Task: estimate the r²SCAN result for Cs4KMg3F12 (Im-3m, #229).
Answer: intensity reflection coefficient at 450 nm 4 %, intensity reflection coefficient at 550 nm 3 %, intensity reflection coefficient at 633 nm 3 % and intensity reflection coefficient at 650 nm 3 %